DFT results

NiPd3Pt4 (C2/m), neutral Pd_Pt defect (next to 1 Ni, 7 Pd and 4 Pt), calculated in a cell of 32 atoms by DFT-r2SCAN => electronic density of states near the Fermi level (within about 0.4 eV) 1.198 states/eV per atom, spin polarization around the Fermi energy -21.47 %, net spin magnetisation per cell 11.6 Bohr magnetons, maximum site-projected spin moment 1.188 Bohr magnetons
Al3As2Ga3Sb4 (C222) by DFT-PBEsol => electronic density of states near the Fermi level (within about 0.4 eV) 0.367 states/eV per atom
GeHf2 (I4/mcm) by SG4 => electronic density of states near the Fermi level (within about 0.4 eV) 0.441 states/eV per atom
δ-Cr, Si_Cr defect (14-fold site), 1 out of 32 by DFT-HSE06 => electronic density of states near the Fermi level (within about 0.4 eV) 0.441 states/eV per atom